Calculated properties

rVV10 gives a two-dimensional structure of Zr2Sn3S5Se5 (No. 8) (number of layers: 1) an E_f of -0.7 eV atom⁻¹.

PET-OMat-S (machine-learned potential) predicts that Cs2GeBr3Cl2I (No. 8) has an E_f of -1.3 eV atom⁻¹.